DFT-PBEsol run on Ni3S2 (space group R32) finished: density of states within about 0.2 eV of the Fermi energy = 0.377 states/eV per atom